B at the coincidence interface of Mo(110) with O-terminated α-quartz SiO2(0001) (one solute atom per 1.19 nm², matched at 17:6 surface cells, rotated by 4.7°, SiO2 strained by -0.9% and -4.3%) was studied in r2SCAN meta-GGA (remark: not checked against measurements; an idealized interface, with no sites tried inside the SiO2; the partner has distorted), where its segregation energy from an interstitial site in bulk Mo (negative if bound) (most stable site) equals -1.91 eV.

Within RPBE, N-doped Σ7 (321)[1̄11] symmetric tilt grain boundary in bcc Mo (1 solute atom per 0.93 nm²) (remark: the same calculation in r2SCAN missed its lab check) is found to have a segregation energy from an interstitial site in bulk Mo (negative if bound) (most stable site) of -1.60 eV.

hydrogen at the coincidence-lattice interface of molybdenum (110) with the tantalum-terminated (0001) face of WC-type TaN (A = 1.05 nm² per solute, coincidence lattice of 15:14 surface meshes, azimuthal rotation 0.4°, TaN strained by 1.4% and -0.7%) was studied in DFT (PBEsol) (remark: not checked against measurements; an idealized interface, with no sites tried inside the TaN), where its segregation energy from an interstitial site in bulk Mo (negative if bound) (most stable site) equals -0.85 eV.

Within r2SCAN meta-GGA, H at the coincidence interface of Mo(110) with bcc Ta(110) (one solute atom per 0.63 nm², matched at 9:8 surface cells, rotated by 19.5°, Ta strained by 1.1% and 1.1%) (remark: not checked against measurements; an idealized interface, with no sites tried inside the Ta; an atom of the conductor has entered the other material) is found to have a segregation energy from an interstitial site in bulk Mo (negative if bound) (most stable site) of -0.72 eV.

C at the coincidence interface of Mo(110) with β-Si3N4(0001) (most stable interstitial site, one solute atom per 1.05 nm², matched at 15:2 surface cells, rotated by 19.5°, Si3N4 strained by 3.6% and 1.5%) was studied in r2SCAN meta-GGA (remark: not checked against measurements; an idealized interface, with no sites tried inside the Si3N4), where its segregation energy from an interstitial site in bulk Mo (negative if bound) equals -1.68 eV.

N at the coincidence interface of Mo(001) with TiN(001) (most stable interstitial site, one solute atom per 0.79 nm², matched at 8:9 surface cells, rotated by 45°, TiN strained by -0.7% and -0.7%) was studied in r2SCAN meta-GGA (remark: not checked against measurements; an idealized interface, with no sites tried inside the TiN), where its segregation energy from an interstitial site in bulk Mo (negative if bound) equals -1.90 eV.

Within r2SCAN meta-GGA, H at the coincidence-site interface formed by joining Mo(110) to Ti(0001) (1 solute per 1.05 nm², 15:14 surface unit cell match, twist angle 0.4°, Ti strain 1.4% and -0.6%) (remark: not checked against measurements; an idealized interface, with no sites tried inside the Ti; the partner has distorted) is found to have a segregation energy from an interstitial site in bulk Mo (negative if bound) (most stable site) of -1.36 eV.